formula & symmetry & case & functional & remark & result \\
\hline
Mg₃Hg₂ZnTe₆ & P3m1 & Ga dopant on a Mg site (GaMg) (site 3 of 3), 1 out of 9 & HSE06 hybrid DFT & - & calculated highest occupied to lowest unoccupied eigenvalue gap 0.000 eV \\
M'-YTaO₄ & - & Cd dopant on an Y site (CdY), 1 out of 4 & DD-r²SCANH & - & calculated highest occupied to lowest unoccupied eigenvalue gap 0.000 eV; total magnetization of the cell 1 Bohr magnetons; largest atomic spin magnetic moment 0.332 Bohr magnetons \\
6H-SiC & - & Li dopant on a Si site (LiSi) (site 1 of 3), 1 out of 24 & GAM & - & calculated highest occupied to lowest unoccupied eigenvalue gap 0.000 eV \\
In3P2As & Pmm2 & neutral In-on-As antisite, 24-atom cell & HSE03 & doubtful: the moment doesn't fit the electron count, so bands are partly filled on this k-mesh & calculated highest occupied to lowest unoccupied eigenvalue gap 0.000 eV; total magnetization of the cell 0.999 Bohr magnetons; largest atomic spin magnetic moment 0.159 Bohr magnetons \\